DFT results

NbMo2 [I4/mmm] by GGA-PBE => volume 16.4 Å³/atom
Cr₂FeSe₄ [Fd-3m, #227], cell parameters taken from FeCr₂S₄ by HSE06 hybrid DFT => largest spin moment on one atom 3.147 μB [experimental value: unstrained Cr2FeSe4 (monoclinic, C2/m): ordered moment 3.4 μB (for Fe, neutron diffraction)]
Li₄CTe₆O [P-62m, #189] by PBE+D3 => volume 23.0 Å³/atom
NiCo₂ZrGe₄ [Pm, #6] by r2SCAN meta-GGA => volume 14.8 Å³/atom
HZO [I4₁/a, #88] by r2SCAN meta-GGA => volume 11.1 Å³/atom
Cd₂SeTe [R3m, #160], +2% biaxial strain parallel to (0001) by r²SCAN+rVV10 (remark: without LO-TO splitting) => highest zone-center phonon 175 cm-1
Mo₂W₂Ta [C2/m, #12] by r2SCAN meta-GGA => shortest distance from Mo to its first shell of neighbours 2.726 Å, longest distance from Mo to its first shell of neighbours 2.805 Å
WVO4 [Cmmm], -1% uniaxial strain along [010] by GGA-PBE => lattice constant a 6.641 Å, lattice constant b 6.784 Å, lattice constant c 2.876 Å, density 7.659 g/cm³, mean distance to the nearest neighbour 1.957 Å, shortest distance from O to its first shell of neighbours 1.941 Å
Pd₂SrSb₂ [I4/mmm, #139], at 8 GPa by TPSS => density of states within about 0.2 eV of the Fermi level 0.348 states/eV per atom
Ge2SiC [P-4m2], +2% biaxial strain in the (100) plane by PET-MAD-S 1.6 (machine-learned potential) => volume 16.8 Å³/atom
Ni₂Pt₃Ge₂Si₃ [Cmmm, #65] by PBE+D3(BJ) => volume 14.6 Å³/atom
PbCs₂Se₃ [C2/m, #12] by GGA-PBEsol (remark: doubtful) => electron effective mass 0.33 m_e
AlB₅N₆ [Amm2, #38] by DFT-LDA => calculated band gap 2.26 eV
gallium phosphide, -2% biaxial strain parallel to (110) by PW91 => lowest optical phonon at the zone centre (negative if imaginary) 360.4 cm⁻¹
hcp Cu [P63/mmc], -2.4% biaxial strain in the (11-20) plane by GGA-PBEsol => density of states within about 0.2 eV of the Fermi level 0.314 states/eV per atom, mean Fermi velocity 9.716 10⁵ m/s, mean in-plane stress, positive in tension -5.960 GPa
Rh₃Ru₇ [P3m1, #156], +1% biaxial strain parallel to (10-10) by GGA-PBEsol => density of states within about 0.2 eV of the Fermi level 0.977 states/eV per atom, energy relative to the unstrained cell 5.203 meV/atom, mean in-plane stress, positive in tension 6.311 GPa
Si₂CGe [Cm, #8], -1.5% biaxial strain parallel to (001) by DFT-LDA => density of states within about 0.2 eV of the Fermi level 0.355 states/eV per atom
Co3NiIn2 [Amm2] by GGA-PBE => density of states within about 0.2 eV of the Fermi level 1.321 states/eV per atom, spin polarisation near the Fermi level -65.17 %, largest spin moment on one atom 1.471 μB
VSnS₃Se [P3m1, #156], at 6 GPa by vdW-DF-cx => density of states within about 0.2 eV of the Fermi level 0.479 states/eV per atom, spin polarisation near the Fermi level -38.02 %, largest spin moment on one atom 0.389 μB
AlIn₆P₅As₂ [R3m, #160], -1.5% biaxial strain parallel to (0001) by GFN1-xTB (tight binding) => volume 25.5 Å³/atom
Zn₃SiGe₂N₆ [C2/m, #12] by r2SCAN meta-GGA (remark: doubtful) => hole mass (harmonic mean over directions) 0.649 m_e
Al₃As₂Sb [Imm2, #44], +2% biaxial strain parallel to (001) by r²SCAN+D3(BJ) => volume 25.1 Å³/atom
L12 Ni₃Co [Pm-3m, #221] by MEAM (force field) => volume 11.0 Å³/atom
Al₅PAs₄ [I-4m2, #119] by GGA-PBEsol => volume 22.4 Å³/atom